DFT results

Formula  Case  Method  Remark  ΔBE(Ga 2p3/2) vs. the substrate peak [eV]
fluorinated β-Ga2O3(010), with 2.9 terminal F and 8.7 bridging F per nm²  surface Ga atom (bonded to 3 F and 3 O; 1.5 Å below the adsorbate-free surface's top heavy atom) beside reacted SiMe3Cl (split into C3H9Si (on F) and Cl (on Ga)), coverage 0.73 per nm²  PBEsol ΔSCF on r2SCAN+rVV10 geometries  its lab check passed, but had no case like this; the surface is metastable, as it has a lower form; other products may be lower  -0.15